{"formula": "cubic Ca₂Ru", "sg": "Fm3̄m", "xc": "DFT-HSE06", "electronic density of states near the Fermi level (within about 0.2 eV) [states/eV per atom]": 0.436, "average electron speed at the Fermi level [10⁵ m/s]": 2.917}
{"formula": "monoclinic WV₂C₃", "sg": "Cm", "xc": "optB88-vdW", "electronic density of states near the Fermi level (within about 0.2 eV) [states/eV per atom]": 0.842}
{"formula": "Ti5Ga", "sg": "Cmmm", "case": "+2% uniaxial strain along [001]", "xc": "DFT-r2SCAN", "electronic density of states near the Fermi level (within about 0.2 eV) [states/eV per atom]": 1.218}
{"formula": "tetragonal Ti₄Cr", "sg": "I4/m", "case": "-1.5% biaxial strain in the (001) plane", "xc": "BLYP", "electronic density of states near the Fermi level (within about 0.2 eV) [states/eV per atom]": 1.479, "strain energy [meV atom⁻¹]": 4.636, "mean biaxial stress (tension positive) [GPa]": -3.031}
{"formula": "tetragonal ZrTi₂VGe₂", "sg": "P4mm", "xc": "DFT-PBEsol", "electronic density of states near the Fermi level (within about 0.2 eV) [states/eV per atom]": 0.900, "VRH shear modulus G [GPa]": 53.16, "E_VRH [GPa]": 141.9, "elastic constant C11 [GPa]": 176.3, "elastic constant C12 [GPa]": 142.5, "elastic constant C13 [GPa]": 93.11}
{"formula": "Ta₂AlC MAX phase", "sg": "P6₃/mmc", "case": "-1% biaxial strain in the (11-20) plane", "xc": "DFT (LDA)", "electronic density of states near the Fermi level (within about 0.2 eV) [states/eV per atom]": 0.340}
{"formula": "cubic BaWF₆", "sg": "Fm3̄m", "case": "+2% uniaxial strain along [001]", "xc": "optB88-vdW", "remark": "doubtful: the average over energy may be far from the value at the Fermi level itself, and can even change the other way", "electronic density of states near the Fermi level (within about 0.2 eV) [states/eV per atom]": 1.951}
{"formula": "hexagonal Mg₃PtZn₃Ge₂", "sg": "P6̄2m", "xc": "DFT-PBEsol", "electronic density of states near the Fermi level (within about 0.2 eV) [states/eV per atom]": 0.285, "VRH shear modulus G [GPa]": 27.33, "E_VRH [GPa]": 73.68, "elastic constant C11 [GPa]": 116.6, "elastic constant C12 [GPa]": 51.77, "elastic constant C13 [GPa]": 67.49}